cubic SrTiO3 (Pm-3m), +2.4% biaxial strain in the (001) plane by TASK => calculated band gap 2.5 eV [experiment: unstrained SrTiO3 (Pm-3m): band gap 3.2 eV (298 K)]
triclinic Ge$_6$STe$_5$ (P1, triclinic), +1.5% (001) biaxial strain, out-of-plane dimension fixed by PW91 => calculated band gap 0.5 eV
Cs2PbF6 (Fm-3m) by PBE => calculated band gap 3.7 eV
hexagonal ZnTe (P6$_3$mc, hexagonal), -1% [0001] uniaxial strain by rev-vdW-DF2 => calculated band gap 1.3 eV [experiment: unstrained ZnTe (sphalerite, F-43m): band gap 2.2 eV]
RuZrMo4N6 (P3m1), +2% uniaxial strain along [1-100], other dimensions held by PBE+rVV10L => calculated band gap 0.0 eV
alpha-Ga2O3 (R-3c), +2% uniaxial strain along [0001] by LDA => calculated band gap 2.7 eV [experiment: unstrained Ga2O3 (α, corundum, R-3c): band gap 5.1 eV]